Calculated properties

Within PBEsol, the band of the C-C stretch of CH bonded to two C and Ru (mixed with the bend of CH bonded to two C and Ru; the higher in wavenumber of 2 such; 2 modes per cell) at the reacting site after the step RuCp2 → Ru(C5H5)* + C5H5* on O/Ir(111) at θ = 1/4 ML, fcc hollow sites, (2×2) (in-plane cell area of 1.0 nm²) (remark: not checked against measurements; the product may have lower forms) is found to have an infrared intensity (per cell, field normal to the surface) of 0.3 km/mol. Within rev-vdW-DF2, *CHCHCHCC → *CHCHCC + *CH on the Al-terminated (10-11) facet of Ni2Al3 (remark: not checked against measurements) is found to have a reaction energy (each species adsorbed separately) of -0.56 eV. Within harmonic transition-state theory on optB88-vdW//rev-vdW-DF2, the dissociation of adsorbed MoBr4 into adsorbed MoBr3 and Br on Zn-precovered Mo(110) (14.3 Zn atoms per nm²) (in-plane cell area 1.12 nm²) (remark: the same calculation in rev-vdW-DF2 missed its lab check on clean surfaces' barriers; may be too fast, as any rise to the separated fragments isn't counted) is found to have a log10 of the forward rate constant in s⁻¹ (200 °C) of 7.8, a log10 of the forward rate constant in s⁻¹ (300 °C) of 8.8, a log10 of the forward rate constant in s⁻¹ (400 °C) of 9.4 and a log10 of the reaction probability per collision from the gas (300 °C) of 0.0. Within PBEsol, Si diffusing interstitially in bixbyite yttrium oxide (path: the lowest for long-range travel, charge 0) (remark: a rival form or path lies close; not checked against measurements) is found to have a lowest principal value of the saddle's elastic dipole less the ground state's orientation average (positive if it expands the crystal) of -4.8 eV, a middle principal value of the saddle's elastic dipole less the ground state's orientation average (positive if it expands the crystal) of 1.5 eV and a highest principal value of the saddle's elastic dipole less the ground state's orientation average (positive if it expands the crystal) of 3.9 eV. SiH2CH3 adsorbed on Si-terminated RhSi(011) (MnP type, axes b < a < c) carrying 20.2 preadsorbed Rh per nm² (in-plane cell area 1.58 nm²) was studied in optB88-vdW//rev-vdW-DF2 (remark: the same calculation in rev-vdW-DF2 missed its lab check on clean surfaces), where its formation energy (against CH4(g), SiH4(g) and H2(g)) equals -2.36 eV and its change in adsorption energy from the clean surface (positive if weaker) equals -1.43 eV. An O atom (bonded to 1 In, 1 Ga and 2 Zn at 1.82 to 2.24 Å) in amorphous InGaZnO_x (In/Ga/Zn molar ratio 1/4/1) (undefected host, quenched structure no. 6) was studied in HSE06 on r²SCAN geometries (remark: such values missed their lab check; a learned potential made the glass), where its quadrupole coupling C_Q of ¹⁷O equals -2.10 MHz. Within r²SCAN+rVV10, the reaction BH3 → BH2* + H* (dissociative adsorption) on Ta(110) surface, no adsorbates or surface termination groups (A = 1.23 nm² per surface cell) is found to have a zero-point correction to the activation barrier (from the adsorbed state) of -0.06 eV, a zero-point correction to the transition-state energy (relative to the separated reactants) of -0.02 eV, a zero-point correction to the adsorption energy before reaction of 0.03 eV and a zero-point correction to the reaction energy (from the separated reactants to the product) of 0.01 eV. Within HSE06, He in an interstitial position in cubic gallium arsenide (in the energetically most favorable arrangement on its migration route) (remark: the same calculation in r2SCAN missed its lab check) is found to have an isotropic principal value of the elastic dipole (positive if it expands the crystal) (charge 0) of 1.9 eV. Within PBEsol, an isolated C adatom on Al(100) (remark: not checked against measurements) is found to have an adsorption energy from the free atom (negative if bound) of -7.581 eV. a Ga vacancy with 3 added H near the amorphous Al2O3/amorphous InGaZnO4 interface (in the amorphous InGaZnO4, 2.2 Å away from interface 1) was studied in HISS (remark: one site in one model; a metastable level in HSE06; the glass itself may hold the carrier; includes a wider rearrangement of the stack; the same calculation in HSE06 missed its lab check), where its transition level above valence band of amorphous InGaZnO4 (+2/+1) equals 2.80 eV. Cu_Zr at the prismatic ⟨a⟩ edge dislocation in hexagonal zirconium (P63/mmc) (Burgers vector b = 1/3⟨11-20⟩, dislocation line ∥ [0001], glide plane (1-100), defect spacing along the line 10.2 Å) was studied in r²SCAN on PBEsol geometries (remark: this method missed its lab check in other metals), where its binding energy to the dislocation (positive if they attract) equals 1.09 eV. A Ti atom (bonded to 4 Cl, and to Co of the surface) of intact adsorbed TiCl4 on adsorbate-free Co (0001) facet (adsorbed at a surface density of 1.19 × 10¹⁴ per cm²) was studied in r²SCAN+rVV10, where its shortest bond length Ti-Cl equals 2.37 Å, its longest bond length Ti-Cl equals 2.51 Å, its bond length Ti-Co (to the surface) equals 2.13 Å and its height above the adsorbate-free surface's top heavy atom equals 1.9 Å. An Y dopant on an Al site neighboring a C dopant on an O site in α-alumina (R-3c) (C1 geometry, q = +3) was studied in RPBE at r²SCAN's lattice, where its mean distance from C to 2 O neighbours (for the defect's C) equals 1.427 Å. Within a mean-field microkinetic model on r²SCAN+rVV10//rev-vdW-DF2 (worse than guessing on published processes), thermal ALD of RuAl on Al/Ru-terminated RuAl(110) from Ru(dmbd)(CO)3, then Al(CH3CH(CH2)CH3)3 (doses: 10 Pa for 2 s then 100 Pa for 10 s, with 5 s purges, dmbd: 2,3-dimethylbutadiene) (remark: this model missed its lab check; the model has no sink for the precursor's carbon, so any that stays limits growth; the slab's lower magnetic state isn't used; no growth of RuAl, with solid C favoured; that may be false, as this functional puts deposition too far uphill; the co-reactant alone keeps depositing its own metal) is found to have a net Al growth per cycle (200 °C) of 0.00 atoms/nm² and a net Ru growth per cycle (200 °C) of 0.00 atoms/nm². Within r²SCAN, W substituted for Cu at the (211) twin boundary of θ-phase CuAl2 (Cu substitutional site, 0.7 Å off the boundary plane, 1 solute/0.74 nm²) (remark: not checked against measurements) is found to have a segregation energy from a substitutional site in bulk CuAl2 (negative if bound) of -0.40 eV. Within harmonic transition-state theory on rev-vdW-DF2, the elementary step SiCl4* → SiCl3* + Cl* on TaSi2(10-12) (Si termination) with CH3O pre-adsorbed at 6.5 per nm² (in-plane cell area 1.53 nm²) (remark: this method missed its lab check on clean surfaces' barriers; the barrier may be too high, as the path starts above the reactants' lowest state; the surface itself rearranges; the layer rearranges into a higher form than its reference, and a lower one may exist; the barrier may be too low, as DFT didn't follow the whole path; may be too fast, as any rise to the separated fragments isn't counted) is found to have a log10 of the forward rate constant in s⁻¹ (200 °C) of -0.6, a log10 of the forward rate constant in s⁻¹ (300 °C) of 1.9, a log10 of the forward rate constant in s⁻¹ (400 °C) of 3.6 and a log10 of the reaction probability per collision from the gas (300 °C, if the layer doesn't block it) of -11.6. Within r²SCAN, a Zn atom (with a share of the trapped electrons; neighbours O at 2.01, 2.04 and 2.08 Å; nearest metal Zn at 2.50 Å; 1.87 Å from the defect) at an O vacancy with one H 3.9 Å away (charge -1; as H on metal; the missing O was bonded to 4 Zn; the metals nearest to the vacant site are Zn at 1.6 Å, Zn at 1.8 Å, Zn at 1.9 Å, Zn at 2.1 Å and Zn at 2.9 Å) in Ga-Zn-O in the amorphous phase (Ga:Zn at. ratio 1:2) (remark: such values missed their lab check; a learned potential made the glass; it may ionize in a larger cell; metals trap two of the electrons, and in HSE06 such forms are almost never as stable as charge +1) is found to have a quadrupole coupling C_Q of ⁶⁷Zn of -16.5 MHz and a field-gradient asymmetry η of 0.87. Within RPBE//r²SCAN+rVV10, the etch step (*Si)3SiBr + HF(g) → (*Si)2SiBrF + *SiH (HF breaking the Si-Si back bond) on Si(111):Br (1 Br per top Si) (simulation cell of 1.15 nm²) (remark: r2SCAN+rVV10 missed its lab check on barriers; a higher saddle may lie on the way; other bonds change too; the product probably lies well above its usual form) is found to have a reverse barrier of 1.55 eV. the surface dissociation step CH3I* + * → CH3* + I* on Co/Si-terminated CoSi2(110) was studied in harmonic transition-state theory on r²SCAN+rVV10//rev-vdW-DF2 (remark: the same calculation in rev-vdW-DF2 missed its lab check on barriers), where its log10 of the forward rate constant in s⁻¹ (200 °C) equals 4.1, its log10 of the forward rate constant in s⁻¹ (300 °C) equals 5.6, its log10 of the forward rate constant in s⁻¹ (400 °C) equals 6.6, its log10 of the backward rate constant in s⁻¹ (300 °C, per site at unit coverages) equals -6.4 and its log10 of the reaction probability per collision from the gas (300 °C) equals -2.3. A Ga-site vacancy neighboring a Si dopant on a Ga site in zinc-blende gallium phosphide (lowest formation energy configuration for each q) was studied in HSE06 (remark: not checked against measurements), where its relaxation volume (charge -1, Fermi level at the valence band top) equals -15.3 Å³, its relaxation volume (charge -1, Fermi level at the conduction band bottom) equals -12.1 Å³, its slope of the formation energy with tensile biaxial strain in the (001) plane (charge -1, Fermi level at the valence band top, minimum over orientations) equals 82 meV/%, its slope of the formation energy with tensile biaxial strain in the (001) plane (charge -1, Fermi level at the valence band top, maximum over orientations) equals 110 meV/%, its slope of the formation energy with tensile strain under uniaxial stress along [110] (charge -1, Fermi level at the valence band top, minimum over orientations) equals 14 meV/% and its slope of the formation energy with tensile strain under uniaxial stress along [110] (charge -1, Fermi level at the valence band top, maximum over orientations) equals 76 meV/%. Zn on In's site next to Zn on In's site in bixbyite In2O3 (Ia-3) (charge 0, on the In site with 6 O at 2.13 to 2.23 Å, atom: O with 1 O at 1.52 Å, 1 Zn at 2.06 Å and 2 In at 2.43 to 2.45 Å, 2.1 Å from the defect) was studied in r²SCAN ΔSCF (remark: such values missed their lab check), where its initial-state part of the O 1s shift (relative to the perfect crystal) equals 1.93 eV. the aqueous oxidation of the Si-Sb bond of SiH2(OH)-SbH2 (a cluster model of antimony-doped silicon) by H2SO5 (3 further explicit waters, etchant at 1 mol/L, its parts already together, one-step oxidation) was studied in ωB97M-V/C-PCM//B3LYP-D4 (remark: this method missed its lab check), where its Gibbs energy of the reactant complex relative to the separated reactants (25 °C) equals 26.9 kJ/mol, its Gibbs energy of the transition state relative to the separated reactants (Si-O forms, Sb-O forms, Si-Sb breaks, O-O breaks and 2 H transfers, 25 °C) equals 63.4 kJ/mol and its Gibbs energy of the product complex relative to the separated reactants (25 °C) equals -437.7 kJ/mol. Within LAK on r²SCAN geometries, an O atom (bonded to 4 In; 3.47 Å from the defect) at an O vacancy with one H 2.1 Å away (charge -1; as H on metal; the missing O was bonded to 3 In; the metals nearest to the vacant site are In at 1.7 Å, In at 1.8 Å, In at 2.2 Å, In at 3.6 Å and In at 3.9 Å) in In-Zn-O in the amorphous phase (In:Zn at. ratio 5:1) (remark: such values missed their lab check; a learned potential made the glass; the structure isn't a minimum in HSE06; metals trap two of the electrons, and in HSE06 such forms are almost never as stable as charge +1) is found to have a quadrupole coupling C_Q of ¹⁷O of 3.33 MHz. Within r²SCAN+rVV10, La/Ta co-substituted Hf0.5Zr0.5O2 (monoclinic, P21/c) with cation fractions of 6.25% and 6.25%, respectively (ε_xx = ε_yy = +2% referred to the polar phase's (001) plane, this phase's own lowest-energy orientation, one SQS realization, Hf14Zr14La2Ta2O64) (remark: not checked against measurements) is found to have a mean static permittivity (at fixed strain) of 20.7, a static permittivity normal to the film (at fixed strain, with its long axis in the film's plane and its twofold axis in the film's plane) of 24.1, a mean optical permittivity of 4.74, a lowest principal static permittivity (at fixed strain) of 16.7, a middle principal static permittivity (at fixed strain) of 20.7 and a highest principal static permittivity (at fixed strain) of 24.8. Within HSE06-D3//r²SCAN+rVV10, GaMe3 adsorbed on fluorinated wurtzite ZnO(0001), with 5.6 bridging F per nm² (adsorbed without dissociation, 0.92/nm²) (remark: not checked against measurements; the slab has an unscreened polarization field) is found to have an adsorption energy (negative if bound) of -1.24 eV. Within PBE0-D3(BJ)/SMD//B3LYP-D4, aqueous-phase Si–N bond cleavage by H2O, assisted by H3PO4, at the SiF2-NH linkage of the ring SiF2NH(SiH2NH)2 (cluster model of silicon nitride) (3 additional explicit water molecules, 1 M etchant, associative mechanism) (remark: this method missed its lab check; ωB97M-V's Si-N barriers are far below those from measured etch rates) is found to have a Gibbs energy barrier at 25 °C (largest rise from the reactants or any minimum reached first) of 71.8 kJ/mol and a log10 of the Eyring rate per bond in s⁻¹ (25 °C, 1 mol/L of etchant) of 0.2. Within r²SCAN, an O atom (bonded to 1 In and 3 Zn; 3.04 Å from the defect) at an O vacancy holding one H (charge -1; as H on metal; the missing O was bonded to 3 In and 1 Zn; nearest metals Zn at 1.7 Å, In at 1.9 Å, In at 2.7 Å, Zn at 3.1 Å and In at 3.2 Å) in amorphous In-Ga-Zn oxide (In:Ga:Zn = 5:1:6) (remark: not checked against measurements; a learned potential made the glass; metals trap two of the electrons, and in HSE06 such forms are almost never as stable as charge +1; without the cell's charged background, about 0.2 eV higher per unit of positive charge; with the core hole its sign may differ) is found to have an initial-state O 1s binding-energy shift (relative to its element's mean in the defect-free film) of 0.70 eV and an initial-state O 1s binding-energy shift (relative to the same atom without the defect) of 0.48 eV. A Sc dopant on a Hf site in orthorhombic hafnium oxide (Pca21) (charge +1, spin 1, about C1 symmetry, nucleus: Hf with 7 O at 2.02 to 2.25 Å, 2.25 Å from the atom with the most spin) was studied in PBEsol on HSE06 geometries (remark: a lower, rearranged state exists; the electron may be partly the host's own), where its net spin on the atom (in its Voronoi cell) equals -0.010 electrons. the reaction Ru(Me-amd)2(CO)2* → Ru(Me-amd)2(CO)* + CO* on Ru(10-15) precovered with 11.8 H per nm² (1.69 nm² cell, Me-amd: N,N'-dimethylacetamidinate) was studied in RPBE//rev-vdW-DF2 (remark: an adsorbed state may be short-lived; DFT didn't follow the whole path), where its activation barrier from the adsorbed reactant equals 0.42 eV. Within HSE06 on r²SCAN geometries, heavily doped AlAs (F-43m) with 3.12% substitution of As by S ([S] = 6.8×10²⁰ cm⁻³) (periodically repeated neutral dopants, lattice constants fixed at the undoped r2SCAN values, no SOC) (remark: not checked against measurements) is found to have a Fermi level above the conduction band edge (undoped host with as many electrons in jellium) of 0.344 eV. An In atom (bonded to 6 O; 2.98 Å from the defect) at interstitial H (charge +1; as a hydroxyl; nearest metals Ga at 2.3 Å, In at 2.6 Å, In at 2.6 Å, Ga at 2.7 Å and Ga at 2.7 Å) in amorphous In-Ga oxide (In:Ga = 1:2) was studied in LAK on r²SCAN geometries (remark: such values missed their lab check, which had only other elements; a learned potential made the glass), where its quadrupole coupling C_Q of ¹¹⁵In equals -320 MHz. Within LAK on r²SCAN geometries, a Zn atom (bonded to 4 O; to 3 O without the defect; 3.80 Å from the defect) at interstitial H (charge -1; as a hydroxyl; nearest metals Ga at 2.4 Å, Ga at 2.4 Å, Ga at 2.7 Å, Zn at 2.8 Å and Ga at 3.1 Å) in Ga-Zn-O in the amorphous phase (Ga:Zn at. ratio 2:1) (remark: such values missed their lab check; a learned potential made the glass; metals trap two of the electrons; includes a lasting rearrangement of the glass) is found to have a quadrupole coupling C_Q of ⁶⁷Zn of 20.3 MHz.